At the r2SCAN level, Ni6IrZn3 (space group P21/m) shows a N(E_F) with SOC of 0.76 per eV per atom and a cohesive energy including spin-orbit coupling of 3.96 eV per atom.
At the r2SCAN level, TaNbV4 (space group F-43m) shows a N(E_F) with SOC of 1.61 per eV per atom and a cohesive energy including spin-orbit coupling of 5.49 eV per atom.
According to r2SCAN, Ta2NiZn3 (space group P63/mmc, #194) has a N(E_F) with SOC of 0.63 per eV per atom and a cohesive energy including spin-orbit coupling of 4.16 eV per atom.
According to r2SCAN, Sc3IrAl3Ge2 (space group P-62m, #189) has a N(E_F) with SOC of 0.28 per eV per atom.